Relaxed structures from a DFT study of an O vacancy near the interface of Al2O3 on Ge(001)

They can include metastable forms and reference structures, such as a clean host or a free molecule. Learned potentials proposed many of the starting structures, and made any amorphous part.

A reaction's end (Al52Ge96H6O89, charge +2), relaxed in r2SCAN:
243
Lattice="11.3521 0 0 0 11.3521 0 0.9681 0.4424 29.8057" pbc="T T T"
O 8.52 8.737 0.085
Ge 4.403 4.216 0.446
Ge 5.01 10.542 0.38
Ge 2.067 1.949 0.486
Ge 7.488 1.395 0.672
Ge 10.573 4.837 0.669
Ge 1.055 6.506 0.779
Ge 7.456 7.425 0.803
Ge 9.878 9.691 0.855
Ge 3.338 0.276 1.857
Ge 5.965 2.905 1.91
Ge 0.279 3.002 1.874
Ge 3.065 5.706 1.94
Ge 5.81 8.763 1.949
Ge 8.838 5.808 2.061
Ge 0.242 8.438 2.062
Ge 8.762 11.374 2.2
Ge 1.756 10.077 3.183
Ge 10.284 1.513 3.349
Ge 7.337 4.369 3.337
Ge 4.458 7.212 3.297
Ge 1.736 4.264 3.423
Ge 4.616 1.548 3.46
Ge 7.307 9.957 3.513
Ge 10.168 7.189 3.578
Ge 3.068 8.628 4.745
Ge 0.35 0.072 4.751
Ge 8.793 2.924 4.76
Ge 5.915 5.799 4.761
Ge 5.955 0.085 4.9
Ge 3.131 2.891 4.88
Ge 0.292 5.693 4.851
Ge 8.749 8.591 4.955
Ge 7.409 1.506 6.238
Ge 10.203 4.295 6.225
Ge 4.539 4.357 6.211
Ge 1.686 7.178 6.201
Ge 4.5 9.988 6.215
Ge 10.242 10.041 6.213
Ge 1.716 1.447 6.251
Ge 7.328 7.137 6.272
Ge 5.948 2.919 7.647
Ge 3.108 5.75 7.646
Ge 0.257 8.569 7.648
Ge 0.264 2.873 7.653
Ge 8.777 5.699 7.655
Ge 5.91 8.578 7.663
Ge 3.114 11.376 7.681
Ge 8.821 11.431 7.669
Ge 1.7 4.29 9.049
Ge 7.37 9.988 9.048
Ge 4.54 1.463 9.061
Ge 10.21 1.488 9.091
Ge 7.359 4.306 9.069
Ge 4.518 7.146 9.062
Ge 10.199 7.117 9.057
Ge 1.683 9.961 9.059
Ge 3.095 2.848 10.51
Ge 8.744 2.879 10.504
Ge 5.948 5.737 10.48
Ge 11.625 5.687 10.501
Ge 3.074 8.517 10.48
Ge 8.75 8.518 10.479
Ge 5.977 11.415 10.51
Ge 11.652 11.41 10.469
Ge 4.553 4.289 11.849
Ge 4.505 9.948 11.816
Ge 10.208 9.972 11.776
Ge 10.18 4.263 11.892
Ge 1.707 7.083 11.927
Ge 1.684 1.418 11.965
Ge 7.361 1.493 11.976
Ge 7.339 7.109 11.956
Ge 11.607 8.592 13.218
Ge 3.132 5.594 13.338
Ge 5.835 8.545 13.318
Ge 3.187 11.32 13.337
Ge 8.837 11.324 13.258
Ge 11.496 2.787 13.362
Ge 5.903 2.955 13.401
Ge 8.788 5.659 13.369
Ge 10.187 7.247 14.633
Ge 7.252 10.06 14.588
Ge 1.692 4.129 14.703
Ge 1.678 9.896 14.699
Ge 4.531 1.448 14.781
Ge 4.525 7.025 14.789
Ge 10.227 1.211 14.871
Ge 7.503 4.159 14.905
Ge 11.759 5.871 15.859
Ge 6.416 0.51 15.998
Ge 2.493 2.123 16.024
Ge 8.603 8.63 15.969
Ge 6.412 6.01 16.086
Ge 2.834 8.265 16.107
Ge 8.342 2.149 16.159
H 11.038 3.139 16.303
Ge 0.741 11.536 16.269
O 7.553 7.302 16.633
O 1.516 7.062 16.803
H 10.957 3.215 17.04
H 11.03 5.366 17.111
O 9.122 9.601 17.3
O 3.55 9.159 17.389
H 6.023 0.302 17.463
O 6.22 3.312 17.522
O 2.738 2.617 17.664
O 5.955 6.008 17.85
O 8.751 2.306 17.935
O 11.86 10.981 17.911
O 6.424 9.262 18.133
Al 1.048 6.777 18.597
Al 6.639 7.545 18.595
Al 4.728 9.238 18.64
Al 5.635 4.466 18.65
Al 7.044 2.371 18.827
Al 1.749 3.33 18.835
O 1.868 5.18 18.818
Al 8.499 9.48 18.955
O 5.845 1.178 19.112
O 11.367 3.182 19.101
O 1.361 8.343 19.195
Al 11.824 9.834 19.293
O 10.78 6.275 19.35
O 8.206 7.724 19.373
Al 9.843 2.258 19.573
O 5.071 7.784 19.595
O 10.176 9.254 19.755
O 4.457 4.772 19.864
O 4.43 10.439 19.899
O 6.781 3.893 19.984
O 7.755 10.645 20.057
O 8.135 1.851 20.196
Al 11.057 4.69 20.188
Al 6.052 11.242 20.183
Al 9.842 7.552 20.335
O 2.497 3.182 20.402
Al 2.787 5.028 20.409
O 10.284 0.76 20.58
O 1.387 10.773 20.646
O 9.63 3.812 20.683
Al 3.112 10.554 21.087
O 3.019 6.638 21.161
Al 8.545 0.366 21.337
Al 5.632 4.468 21.305
O 1.025 5.11 21.283
Al 4.579 7.611 21.305
Al 8.14 3.205 21.413
Al 11.643 0.47 21.655
O 5.676 6.2 21.696
O 11.175 7.505 21.731
O 8.792 7.031 21.797
Al 1.412 6.738 21.94
O 3.446 0.715 22.041
Al 2.721 2.449 21.977
O 3.521 9.074 22.015
O 6.24 11.54 21.955
O 6.25 8.562 22.119
O 4.54 3.356 22.156
Al 7.097 7.028 22.305
O 0.961 1.93 22.357
O 7.183 4.269 22.429
O 8.615 1.791 22.488
O 8.506 10.406 22.683
Al 4.919 0.654 23.065
Al 10.039 7.159 23.061
Al 6.768 9.926 23.118
O 11.276 10.915 23.149
O 2.547 3.296 23.584
O 1.693 6.781 23.613
Al 3.856 9.134 23.769
Al 4.269 3.503 23.911
O 5.124 10.436 23.884
O 7.41 6.485 23.969
Al 9.756 10.304 23.992
Al 0.852 2.717 24.082
Al 8.805 1.901 24.196
Al 7.106 4.631 24.172
O 10.367 5.827 24.226
O 9.977 8.5 24.189
O 4.821 1.861 24.341
O 10.259 2.917 24.412
O 4.442 7.656 24.375
O 7.346 2.803 24.647
O 5.294 4.829 24.57
Al 1.04 10.943 24.562
Al 12.109 5.96 24.727
O 2.582 10.054 24.652
O 7.144 9.17 24.841
O 9.004 11.658 24.976
O 1.287 1.257 25.079
O 12.164 4.275 25.206
Al 9.937 4.424 25.402
Al 4.896 6.407 25.44
Al 7.65 7.52 25.379
O 11.191 10.106 25.577
O 8.157 4.753 25.725
Al 10.715 8.284 25.944
Al 5.157 1.504 26.079
O 6.563 0.423 26.207
O 12.009 6.999 26.161
Al 6.418 10.016 26.278
Al 7.284 3.284 26.397
O 9.048 7.665 26.42
Al 3.242 10.164 26.372
O 3.713 0.594 26.475
O 6.335 6.939 26.471
O 2.757 3.11 26.62
O 3.774 5.906 26.715
Al 8.381 11.74 26.73
Al 2.114 1.456 26.768
O 5.599 3.042 26.848
Al 0.911 3.858 26.977
O 2.766 8.519 26.969
O 4.882 9.623 26.979
O 8.447 2.188 27.058
O 10.439 4.058 27.071
O 1.682 10.974 27.23
Al 2.15 6.838 27.264
O 7.918 10.002 27.326
Al 11.251 10.606 27.42
O 11.946 2.192 27.529
O 9.983 0.432 27.561
Al 3.513 4.337 27.564
O 10.709 8.943 27.662
Al 10.137 2.301 27.789
O 1.807 5.088 27.877
Al 8.975 8.696 27.935
Al 6.386 6.843 28.268
Al 3.886 8.628 28.437
H 5.556 10.52 28.817
O 6.251 5.196 28.859
O 7.993 7.473 28.883
O 2.627 1.353 28.958
O 2.54 7.342 28.971
Al 2.127 11.036 28.988
H 10.944 5.019 29.105
O 5.239 7.789 29.093
O 3.975 3.75 29.349
O 11.759 10.821 29.317
O 9.665 2.583 29.496
O 3.294 9.927 29.475
O 7.325 0.717 29.674

A reaction's end (Al52Ge96H6O89, charge +2), relaxed in r2SCAN:
243
Lattice="11.3521 0 0 0 11.3521 0 0.9681 0.4424 29.8057" pbc="T T T"
O 8.507 8.737 0.084
Ge 5.005 10.577 0.398
Ge 2.045 1.949 0.494
Ge 4.388 4.223 0.479
Ge 7.453 1.423 0.656
Ge 10.565 4.873 0.719
Ge 1.051 6.525 0.816
Ge 7.439 7.435 0.851
Ge 9.871 9.7 0.88
Ge 3.327 0.305 1.871
Ge 5.953 2.919 1.907
Ge 0.264 3.017 1.891
Ge 3.052 5.721 1.952
Ge 5.796 8.797 1.961
Ge 8.822 5.834 2.099
Ge 0.214 8.45 2.076
Ge 8.741 0.059 2.162
Ge 1.719 10.106 3.206
Ge 4.43 7.247 3.319
Ge 10.243 1.543 3.371
Ge 1.722 4.285 3.448
Ge 7.303 4.394 3.361
Ge 4.596 1.586 3.482
Ge 7.295 10 3.519
Ge 10.151 7.214 3.617
Ge 3.035 8.662 4.75
Ge 0.309 0.108 4.757
Ge 8.753 2.953 4.771
Ge 5.886 5.834 4.764
Ge 5.93 0.113 4.892
Ge 3.114 2.921 4.888
Ge 0.27 5.72 4.856
Ge 8.722 8.632 4.949
Ge 10.166 4.336 6.237
Ge 4.507 4.405 6.24
Ge 1.647 7.218 6.225
Ge 4.463 10.033 6.224
Ge 10.191 10.08 6.243
Ge 1.681 1.486 6.255
Ge 7.357 1.544 6.261
Ge 7.296 7.182 6.277
Ge 11.574 2.905 7.631
Ge 3.068 5.799 7.649
Ge 8.742 5.754 7.649
Ge 5.875 8.624 7.645
Ge 8.763 0.123 7.679
Ge 5.909 2.962 7.659
Ge 11.564 8.611 7.654
Ge 3.07 11.422 7.673
Ge 1.64 4.33 9.046
Ge 4.477 1.514 9.081
Ge 10.173 1.531 9.087
Ge 7.34 4.355 9.077
Ge 4.477 7.216 9.06
Ge 10.141 7.173 9.09
Ge 1.628 10.024 9.066
Ge 7.289 10.04 9.076
Ge 5.904 5.792 10.436
Ge 3.011 2.889 10.502
Ge 8.738 2.925 10.49
Ge 11.575 5.713 10.487
Ge 3.033 8.601 10.454
Ge 8.699 8.604 10.488
Ge 5.883 11.466 10.531
Ge 11.585 11.46 10.474
Ge 4.486 4.355 11.795
Ge 10.139 10.064 11.839
Ge 7.339 1.537 11.936
Ge 10.172 4.271 11.945
Ge 1.656 7.159 11.861
Ge 7.265 7.18 11.921
Ge 4.364 10.043 11.9
Ge 1.583 1.472 12.003
Ge 3.101 5.725 13.242
Ge 11.57 8.622 13.17
Ge 5.879 3.013 13.257
Ge 8.732 5.718 13.277
Ge 5.769 8.625 13.276
Ge 8.789 11.46 13.334
Ge 11.461 2.782 13.501
Ge 2.952 11.377 13.454
Ge 4.539 1.503 14.643
Ge 1.692 4.309 14.647
Ge 10.149 7.258 14.561
Ge 7.188 10.109 14.585
Ge 4.419 7.162 14.745
Ge 7.413 4.266 14.764
Ge 1.353 9.921 14.885
Ge 9.925 1.427 15.146
Ge 11.664 5.893 15.845
Ge 6.304 6.105 15.943
Ge 8.549 8.605 15.86
Ge 6.284 0.512 15.982
Ge 3.031 2.785 16.015
Ge 2.732 8.328 16.141
Ge 7.887 2.403 16.408
O 7.533 7.301 16.633
Ge 10.896 10.769 16.559
H 2.013 1.869 16.756
O 1.391 7.071 16.873
H 10.846 5.229 16.965
O 9.285 9.615 17.216
H 5.689 11.467 17.321
O 6.507 3.219 17.448
O 3.588 9.091 17.441
O 3.814 3.592 17.459
O 5.871 5.948 17.712
H 11.515 2.861 18.002
O 8.681 2.186 18.135
O 11.737 10.716 18.071
O 6.573 9.225 18.155
Al 5.39 4.35 18.351
Al 6.673 7.421 18.528
Al 1.005 6.694 18.618
Al 4.833 9.226 18.616
O 1.463 4.96 18.666
O 11.299 2.892 18.937
Al 2.805 3.874 18.859
Al 8.443 9.43 18.964
Al 7.079 2.47 19.062
O 5.79 1.373 19.313
O 10.777 6.162 19.387
O 8.222 7.638 19.35
O 1.414 8.163 19.416
Al 11.818 9.635 19.464
Al 9.794 2.136 19.61
O 4.103 4.842 19.56
O 5.141 7.773 19.568
O 6.553 4.053 19.741
O 10.133 9.137 19.787
O 4.484 10.435 19.876
Al 11.448 4.54 19.992
O 7.747 10.706 20.032
Al 6.047 11.318 20.2
Al 9.853 7.421 20.328
O 2.602 3.009 20.385
O 8.118 2.033 20.5
O 10.18 0.622 20.592
O 1.372 10.683 20.716
O 10.049 3.656 20.801
Al 3.21 4.802 21.137
Al 3.132 10.48 21.052
Al 6.07 4.531 21.319
O 1.328 5.064 21.258
Al 4.744 7.621 21.31
O 5.965 6.234 21.508
O 3.295 6.559 21.469
Al 8.469 11.669 21.455
Al 11.52 0.323 21.678
O 11.266 7.435 21.688
Al 8.715 3.107 21.805
O 8.893 7.027 21.838
Al 2.471 2.172 21.897
Al 1.547 6.757 21.885
O 3.463 0.656 22.007
O 3.576 9.057 21.997
O 6.307 11.563 21.987
O 4.576 3.942 22.07
O 6.273 8.563 22.149
Al 7.229 7.097 22.324
O 0.812 1.814 22.355
O 7.479 4.22 22.407
O 8.905 1.602 22.707
O 8.488 10.311 22.731
Al 4.927 0.593 23.059
Al 10.191 7.131 23.061
Al 6.774 9.881 23.212
O 11.269 10.798 23.186
O 2.581 3.193 23.374
O 1.639 6.822 23.593
Al 4.282 3.552 23.807
Al 3.844 9.078 23.77
O 5.119 10.401 23.881
O 7.433 6.472 23.971
Al 9.759 10.218 24.036
Al 0.849 2.688 24.099
O 4.867 1.913 24.212
Al 7.157 4.631 24.179
O 10.413 5.773 24.23
O 10.021 8.434 24.217
Al 8.875 1.828 24.438
O 10.293 2.94 24.45
O 4.471 7.612 24.359
O 7.385 2.808 24.593
O 5.34 4.813 24.552
O 2.587 10.012 24.644
Al 1.044 10.892 24.597
Al 0.807 5.932 24.733
O 7.147 9.125 24.883
O 1.317 1.229 25.048
O 9.039 11.528 25.053
O 0.968 4.237 25.15
Al 9.928 4.449 25.425
Al 7.679 7.478 25.418
Al 4.918 6.388 25.464
O 11.216 10.06 25.625
O 8.162 4.752 25.736
Al 5.192 1.485 26.012
Al 10.743 8.245 25.994
O 12.026 6.952 26.171
O 6.593 11.737 26.179
Al 6.431 9.978 26.335
O 3.739 0.582 26.373
Al 7.314 3.258 26.369
Al 3.251 10.139 26.376
O 6.355 6.904 26.485
O 9.073 7.637 26.454
O 2.806 3.094 26.63
O 3.778 5.879 26.708
Al 2.163 1.438 26.794
O 8.582 2.146 26.803
O 5.665 2.976 26.814
Al 8.41 11.654 26.788
Al 0.953 3.843 26.948
O 10.499 4.079 27.039
O 2.77 8.493 26.962
O 4.877 9.606 26.969
O 1.717 10.966 27.231
Al 2.156 6.821 27.291
O 7.925 9.954 27.368
O 11.957 2.172 27.469
Al 11.279 10.571 27.479
Al 3.502 4.341 27.614
O 9.995 11.747 27.624
O 10.737 8.901 27.699
Al 10.17 2.281 27.767
O 1.811 5.07 27.874
Al 9.003 8.658 28.009
Al 6.397 6.816 28.299
Al 3.871 8.6 28.459
O 6.205 5.168 28.845
O 2.639 1.355 28.923
O 7.999 7.434 28.916
H 5.527 10.538 28.852
O 2.538 7.326 28.982
Al 2.146 11.034 29.012
H 10.962 5.066 29.142
O 5.247 7.785 29.077
O 11.783 10.803 29.324
O 9.545 2.635 29.383
O 3.96 3.75 29.356
O 3.303 9.914 29.471
O 7.303 0.752 29.61

A reaction's end (Al52Ge96H6O89, charge +2), relaxed in r2SCAN:
243
Lattice="11.3521 0 0 0 11.3521 0 0.9681 0.4424 29.8057" pbc="T T T"
O 8.515 8.727 0.083
Ge 5.011 10.555 0.413
Ge 2.051 1.944 0.509
Ge 4.391 4.213 0.476
Ge 7.472 1.4 0.688
Ge 10.574 4.851 0.719
Ge 1.056 6.513 0.807
Ge 7.449 7.424 0.83
Ge 9.872 9.69 0.875
Ge 3.339 0.295 1.88
Ge 5.961 2.908 1.907
Ge 0.278 3.007 1.905
Ge 3.064 5.714 1.944
Ge 5.812 8.775 1.968
Ge 8.833 5.825 2.094
Ge 0.226 8.441 2.066
Ge 8.755 0.033 2.188
Ge 1.739 10.088 3.206
Ge 4.45 7.225 3.321
Ge 10.267 1.52 3.377
Ge 1.745 4.277 3.449
Ge 7.323 4.378 3.361
Ge 4.621 1.569 3.489
Ge 7.315 9.97 3.533
Ge 10.173 7.2 3.612
Ge 3.062 8.646 4.749
Ge 0.338 0.091 4.762
Ge 8.781 2.936 4.769
Ge 5.911 5.817 4.768
Ge 5.96 0.098 4.897
Ge 3.141 2.912 4.889
Ge 0.297 5.709 4.854
Ge 8.75 8.611 4.957
Ge 10.202 4.314 6.234
Ge 1.679 7.2 6.227
Ge 4.497 10.013 6.222
Ge 1.715 1.472 6.255
Ge 7.395 1.525 6.266
Ge 4.54 4.389 6.251
Ge 7.329 7.16 6.282
Ge 10.222 10.061 6.25
Ge 0.262 2.888 7.636
Ge 8.784 5.731 7.642
Ge 5.913 8.608 7.648
Ge 5.952 2.945 7.663
Ge 3.102 5.787 7.66
Ge 0.25 8.593 7.657
Ge 3.115 11.413 7.663
Ge 8.799 11.456 7.691
Ge 1.679 10.015 9.049
Ge 4.529 1.488 9.081
Ge 10.219 1.511 9.097
Ge 1.683 4.307 9.057
Ge 7.391 4.341 9.078
Ge 10.183 7.142 9.086
Ge 4.524 7.203 9.07
Ge 7.328 10.016 9.09
Ge 5.962 5.779 10.441
Ge 3.084 8.614 10.449
Ge 3.08 2.871 10.504
Ge 8.784 2.909 10.495
Ge 11.619 5.695 10.495
Ge 8.739 8.561 10.485
Ge 11.644 11.434 10.471
Ge 5.928 11.452 10.547
Ge 4.566 4.326 11.803
Ge 1.713 7.161 11.834
Ge 10.2 10.014 11.808
Ge 7.388 1.529 11.949
Ge 7.315 7.153 11.949
Ge 4.417 10.029 11.932
Ge 1.668 1.44 11.997
Ge 10.207 4.263 11.96
Ge 3.198 5.758 13.186
Ge 11.607 8.576 13.169
Ge 5.935 2.994 13.314
Ge 8.746 5.666 13.328
Ge 5.83 8.615 13.304
Ge 8.856 11.414 13.273
Ge 11.561 2.763 13.463
Ge 2.988 11.356 13.511
Ge 1.754 4.385 14.571
Ge 10.185 7.215 14.568
Ge 7.264 10.123 14.577
Ge 4.638 1.457 14.728
Ge 4.497 7.12 14.766
Ge 7.45 4.22 14.876
Ge 1.411 9.833 14.899
Ge 10.147 1.286 15.023
Ge 8.617 8.609 15.832
Ge 3.123 2.912 15.937
Ge 11.698 5.858 15.856
Ge 6.466 0.556 16.01
Ge 6.382 6.086 16.017
Ge 8.267 2.285 16.206
Ge 2.767 8.235 16.15
Ge 10.984 10.72 16.545
O 7.591 7.334 16.597
O 1.412 7.029 16.858
H 10.993 5.109 16.995
O 9.341 9.653 17.183
H 6.048 0.262 17.439
O 2.254 2.501 17.351
O 6.068 3.286 17.515
O 3.586 8.986 17.46
H 3.332 11.436 17.493
H 3.808 0.534 17.849
O 5.969 6.041 17.792
O 8.648 2.352 17.998
O 6.518 9.264 18.128
O 11.706 10.848 18.1
Al 5.632 4.526 18.619
Al 1.034 6.71 18.637
Al 6.679 7.527 18.574
Al 4.794 9.222 18.654
Al 1.64 3.265 18.763
O 1.855 5.101 18.758
Al 6.966 2.407 18.887
Al 8.509 9.47 18.956
O 11.278 3.159 19.081
O 5.781 1.2 19.167
O 10.758 6.207 19.34
O 8.258 7.696 19.299
O 1.35 8.248 19.303
Al 11.816 9.723 19.475
Al 9.776 2.246 19.603
O 5.154 7.77 19.601
O 4.435 4.759 19.817
O 10.141 9.194 19.804
O 6.773 3.964 19.911
O 4.467 10.392 19.931
O 7.763 10.652 20.034
Al 11.032 4.636 20.197
Al 6.056 11.256 20.212
O 8.068 1.862 20.274
O 2.49 3.076 20.285
Al 9.824 7.478 20.341
Al 2.772 4.953 20.357
O 10.245 0.74 20.593
O 1.385 10.723 20.717
O 9.629 3.778 20.761
O 3.018 6.582 21.107
Al 3.131 10.515 21.115
O 1.051 5.043 21.235
Al 5.632 4.444 21.269
Al 4.574 7.568 21.293
Al 8.508 0.333 21.39
Al 8.197 3.141 21.545
Al 11.613 0.463 21.676
O 5.671 6.166 21.689
O 11.162 7.415 21.721
O 8.771 6.987 21.783
Al 2.717 2.421 21.93
Al 1.423 6.677 21.916
O 3.471 0.692 22.024
O 3.52 9.018 22.016
O 6.288 11.549 21.967
O 4.507 3.352 22.106
O 6.258 8.534 22.123
O 0.958 1.922 22.331
Al 7.082 6.996 22.32
O 7.15 4.214 22.427
O 8.669 1.728 22.556
O 8.503 10.353 22.7
Al 4.936 0.63 23.067
Al 10.021 7.113 23.064
Al 6.775 9.868 23.16
O 11.267 10.903 23.163
O 2.544 3.268 23.547
O 1.707 6.713 23.583
Al 3.853 9.095 23.78
Al 4.261 3.483 23.883
O 5.122 10.401 23.855
O 7.419 6.448 23.97
Al 9.763 10.266 24.015
Al 0.863 2.698 24.088
Al 7.09 4.597 24.183
O 10.37 5.785 24.216
O 9.983 8.46 24.183
O 4.833 1.849 24.324
Al 8.824 1.859 24.271
O 10.269 2.892 24.427
O 4.447 7.615 24.37
O 7.355 2.781 24.643
O 5.281 4.803 24.559
O 2.583 10.029 24.649
Al 1.04 10.921 24.58
Al 12.116 5.93 24.722
O 7.133 9.123 24.861
O 9.004 11.601 25.001
O 1.299 1.239 25.073
O 0.829 4.249 25.202
Al 9.932 4.402 25.41
Al 7.645 7.471 25.402
Al 4.88 6.374 25.459
O 11.185 10.076 25.579
O 8.151 4.733 25.725
Al 10.711 8.256 25.954
Al 5.167 1.479 26.077
O 12.009 6.981 26.141
O 6.567 11.736 26.201
Al 6.421 9.979 26.31
Al 7.293 3.258 26.404
O 9.047 7.639 26.43
Al 3.236 10.147 26.384
O 3.714 0.58 26.461
O 6.327 6.895 26.481
O 2.755 3.102 26.643
O 3.751 5.888 26.725
Al 2.12 1.444 26.787
O 5.624 2.999 26.845
Al 8.383 11.696 26.758
O 8.477 2.154 27.006
Al 0.899 3.841 26.98
O 2.751 8.503 26.969
O 4.871 9.595 26.968
O 10.436 4.045 27.07
O 1.682 10.963 27.23
Al 2.129 6.83 27.279
O 7.919 9.966 27.344
Al 11.255 10.576 27.449
O 11.937 2.171 27.518
Al 3.468 4.342 27.61
O 9.982 11.75 27.581
O 10.715 8.91 27.665
Al 10.136 2.275 27.801
O 1.773 5.083 27.881
Al 8.983 8.666 27.97
Al 6.383 6.817 28.29
Al 3.867 8.603 28.449
O 6.232 5.173 28.869
O 7.99 7.446 28.903
H 5.539 10.512 28.864
O 2.617 1.347 28.968
O 2.525 7.328 28.979
Al 2.124 11.029 29.002
O 5.232 7.775 29.086
H 10.95 5.026 29.155
O 11.76 10.795 29.318
O 3.947 3.756 29.367
O 9.637 2.58 29.482
O 3.289 9.914 29.469
O 7.315 0.725 29.663
